DFT results

DFT (r2SCAN) predicts that Ce<sub>2</sub>MgCu<sub>2</sub> [P4/mbm] has a ρ of 6.12 g/cm3, an energy above the convex hull of competing phases of -6 meV per atom, an E<sub>coh</sub> per atom of 3.61 eV atom⁻¹ and an electronic density of states at the Fermi level N(E<sub>F</sub>) of 0.97 per eV per atom.
DFT (r2SCAN) predicts that SmCuAl [P-62m] has a ρ of 6.74 g/cm3, an energy above the convex hull of competing phases of -31 meV per atom and an electronic density of states at the Fermi level N(E<sub>F</sub>) of 0.63 per eV per atom.
DFT (r2SCAN) predicts that Ho2CoC [Immm] has a ρ of 8.34 g/cm3 and an electronic density of states at the Fermi level N(E<sub>F</sub>) of 0.61 per eV per atom.
DFT (r2SCAN) gives LaZnSbO [P4/nmm] a ρ of 6.62 g/cm3, an energy above the convex hull of competing phases of -69 meV per atom and an E<sub>coh</sub> per atom of 4.63 eV atom⁻¹.
r2SCAN+rVV10 gives AgInTeSe [Cc] a ρ of 5.86 g/cm3, an energy above the convex hull of competing phases of 7 meV per atom and an E<sub>coh</sub> per atom of 3.16 eV atom⁻¹.
DFT (r2SCAN) gives DyNiIn [P-62m] a ρ of 9.40 g/cm3, an energy above the convex hull of competing phases of 5 meV per atom and an electronic density of states at the Fermi level N(E<sub>F</sub>) of 0.91 per eV per atom.
r2SCAN+rVV10 gives Bi<sub>2</sub>TeS<sub>2</sub> [R3m] a ρ of 7.03 g/cm3, an energy above the convex hull of competing phases of 21 meV per atom and an E<sub>coh</sub> per atom of 3.13 eV atom⁻¹.
DFT (r2SCAN) gives K<sub>2</sub>PbIn<sub>2</sub>O<sub>6</sub> [C2/m] a ρ of 5.74 g/cm3, an energy above the convex hull of competing phases of -11 meV per atom and an E<sub>coh</sub> per atom of 4.00 eV atom⁻¹.
DFT (r2SCAN) gives Ba<sub>3</sub>Bi<sub>5</sub>O<sub>12</sub> [Ia-3d] a ρ of 7.38 g/cm3, an energy above the convex hull of competing phases of 120 meV per atom, an E<sub>coh</sub> per atom of 4.28 eV atom⁻¹ and an electronic density of states at the Fermi level N(E<sub>F</sub>) of 0.32 per eV per atom.
DFT (r2SCAN) predicts that Sr<sub>3</sub>Ga<sub>2</sub>As<sub>4</sub> [C2/c] has a ρ of 4.78 g/cm3, an energy above the convex hull of competing phases of -6 meV per atom and an E<sub>coh</sub> per atom of 3.56 eV atom⁻¹. Experimentally, it has a density of 4.847 g/cm³ (single crystal, 200 K, calculated from X-ray cell).
r2SCAN+rVV10 gives Li<sub>2</sub>ZnS<sub>2</sub> [P3m1] a ρ of 2.93 g/cm3, an energy above the convex hull of competing phases of 40 meV per atom and an E<sub>coh</sub> per atom of 3.47 eV atom⁻¹.
r2SCAN+rVV10 gives ZnTe [F-43m] a ρ of 5.70 g/cm3, an energy above the convex hull of competing phases of -363 meV per atom and an E<sub>coh</sub> per atom of 2.63 eV atom⁻¹. As measured, it has a density of 5.7 g/cm³ (zincblende) and a cohesive energy of 2.31 eV per atom (Born-Haber cycle).
hybrid DFT (HSE06) gives Er<sub>2</sub>Te<sub>4</sub>O<sub>11</sub> [C2/c] a ρ of 6.91 g/cm3 and an energy above the convex hull of competing phases of -1 meV per atom.
DFT (r2SCAN) gives Ag2 Pr1 Si2 [I4/mmm] a ρ of 7.09 g/cm3, an energy above the convex hull of competing phases of -28 meV per atom and an electronic density of states at the Fermi level N(E<sub>F</sub>) of 0.22 per eV per atom.
DFT (r2SCAN) predicts that MnFeGa [P4/nmm] has a ρ of 7.50 g/cm3, an energy above the convex hull of competing phases of 57 meV per atom, an E<sub>coh</sub> per atom of 3.69 eV atom⁻¹ and an electronic density of states at the Fermi level N(E<sub>F</sub>) of 0.35 per eV per atom.
r2SCAN+rVV10 gives Ca5As4P4 [C2/m] a ρ of 3.38 g/cm3, an energy above the convex hull of competing phases of -4 meV per atom and an E<sub>coh</sub> per atom of 3.94 eV atom⁻¹.
r2SCAN+rVV10 predicts that BaRh<sub>2</sub> [Fd-3m] has a ρ of 9.52 g/cm3, an energy above the convex hull of competing phases of -1 meV per atom, an E<sub>coh</sub> per atom of 4.75 eV atom⁻¹ and an electronic density of states at the Fermi level N(E<sub>F</sub>) of 0.79 per eV per atom.
vdW-DF-cx gives Li<sub>4</sub>Pd<sub>3</sub> [I4/mmm] a ρ of 6.18 g/cm3, an energy above the convex hull of competing phases of 27 meV per atom and an electronic density of states at the Fermi level N(E<sub>F</sub>) of 0.24 per eV per atom.
r2SCAN+U predicts that Lu<sub>2</sub>V<sub>2</sub>O<sub>7</sub> [P-1] has a ρ of 6.10 g/cm3 and an energy above the convex hull of competing phases of 58 meV per atom.
HSEsol gives Ge<sub>5</sub>Te<sub>6</sub> [R-3m] a ρ of 6.47 g/cm3 and an energy above the convex hull of competing phases of 27 meV per atom.
hybrid DFT (HSE06) predicts that KGaTe [Imma] has a ρ of 3.42 g/cm3.
DFT (r2SCAN) predicts that LiCa<sub>2</sub>FeN<sub>2</sub> [P4<sub>2</sub>/mnm] has a ρ of 3.01 g/cm3, an energy above the convex hull of competing phases of 1 meV per atom and an E<sub>coh</sub> per atom of 4.09 eV atom⁻¹.
r2SCAN+rVV10 gives LiHgCl<sub>3</sub> [Pnma] a ρ of 4.46 g/cm3, an energy above the convex hull of competing phases of 67 meV per atom and an E<sub>coh</sub> per atom of 2.55 eV atom⁻¹.
DFT (r2SCAN) gives Ca<sub>4</sub>Hg<sub>3</sub>Bi [I4/mmm] a ρ of 7.28 g/cm3, an energy above the convex hull of competing phases of 13 meV per atom, an E<sub>coh</sub> per atom of 2.22 eV atom⁻¹ and an electronic density of states at the Fermi level N(E<sub>F</sub>) of 0.32 per eV per atom.
DFT (r2SCAN) predicts that YZnPO [R-3m] has a ρ of 5.09 g/cm3, an energy above the convex hull of competing phases of -38 meV per atom and an E<sub>coh</sub> per atom of 5.04 eV atom⁻¹.
r2SCAN+U predicts that GeVO<sub>4</sub> [I4<sub>1</sub>md] has a ρ of 5.43 g/cm3 and an energy above the convex hull of competing phases of -1 meV per atom.
DFT (r2SCAN) gives Li<sub>2</sub>SrZn<sub>2</sub>Si<sub>2</sub> [R-3m] a ρ of 3.70 g/cm3, an energy above the convex hull of competing phases of 124 meV per atom, an E<sub>coh</sub> per atom of 2.76 eV atom⁻¹ and an electronic density of states at the Fermi level N(E<sub>F</sub>) of 0.13 per eV per atom.
r2SCAN+rVV10 predicts that rock-salt SrS has a ρ of 3.65 g/cm3, an energy above the convex hull of competing phases of -387 meV per atom and an E<sub>coh</sub> per atom of 4.99 eV atom⁻¹. Experiment gives SrS (Fm-3m) a density of 3.7 g/cm³ (NaCl type) and a cohesive energy of 4.65 eV per atom (from formation heats).
DFT (r2SCAN) predicts that TaV<sub>2</sub>W<sub>2</sub>Si<sub>10</sub> [P6<sub>2</sub>22] has a ρ of 7.77 g/cm3, an energy above the convex hull of competing phases of 34 meV per atom, an E<sub>coh</sub> per atom of 5.70 eV atom⁻¹ and an electronic density of states at the Fermi level N(E<sub>F</sub>) of 0.37 per eV per atom.
r2SCAN+rVV10 predicts that rock-salt HgTe [Fm-3m] has a ρ of 9.87 g/cm3, an energy above the convex hull of competing phases of 94 meV per atom, an E<sub>coh</sub> per atom of 1.69 eV atom⁻¹ and an electronic density of states at the Fermi level N(E<sub>F</sub>) of 0.60 per eV per atom. As measured, HgTe (F-43m) has a cohesive energy of 1.64 eV per atom. As measured, HgTe (coloradoite, F-43m) has a density of 8.0855 g/cm³ (X-ray).
DFT (r2SCAN) gives Sc<sub>3</sub>S<sub>2</sub> [R-3m] a ρ of 3.38 g/cm3, an energy above the convex hull of competing phases of 8 meV per atom, an E<sub>coh</sub> per atom of 5.29 eV atom⁻¹ and an electronic density of states at the Fermi level N(E<sub>F</sub>) of 0.56 per eV per atom.
DFT (r2SCAN) predicts that Pd5Si [C2/m] has a ρ of 10.65 g/cm3, an energy above the convex hull of competing phases of 9 meV per atom, an E<sub>coh</sub> per atom of 4.60 eV atom⁻¹ and an electronic density of states at the Fermi level N(E<sub>F</sub>) of 0.47 per eV per atom. Experimentally, Pd5Si (monoclinic, P21) has a density of 10.76 g/cm³ (calculated from X-ray cell).